Computed values

Calculations on the recoil ejection of Cl from the surface of hydroxylated α-Al2O3(0001), with 15.3 bridging OH per nm², then modified (OH replaced by Cl: 0.7 per nm²) (6.358 eV Cl recoil perpendicular to and away from the surface, outermost site, 1 Cl–Al surface bond, cell area 1.37 nm², 0 K, one run) with r2SCAN molecular dynamics yield an attractive force drawing Cl back to the surface after 8.8 fs of 0.75 eV/Å, an attractive force drawing Cl back to the surface after 17.8 fs of 0.94 eV/Å, an attractive force drawing Cl back to the surface after 26.8 fs of 0.97 eV/Å, an attractive force drawing Cl back to the surface after 37.3 fs of 0.94 eV/Å, an attractive force drawing Cl back to the surface after 46.3 fs of 0.85 eV/Å and an attractive force drawing Cl back to the surface after 56.8 fs of 0.74 eV/Å. With r2SCAN molecular dynamics, we obtain for the recoil ejection of Cl from the surface of initially bare Ge(100), with buckled dimers (p(2×2)), then modified (added Cl: 4.7 per nm²) (kick along the outward normal to the Cl atom, which has 1 Cl-Ge bond to the surface and is outermost, 1.28 nm² cell at 0 K, one trajectory after a recoil of 4.054 eV) an attractive force drawing Cl back to the surface after 13.15 fs of 2.38 eV/Å, an attractive force drawing Cl back to the surface after 25.11 fs of 2.03 eV/Å, an attractive force drawing Cl back to the surface after 43.21 fs of 1.45 eV/Å, an attractive force drawing Cl back to the surface after 67.1 fs of 0.64 eV/Å and an attractive force drawing Cl back to the surface after 93.89 fs of 0.28 eV/Å.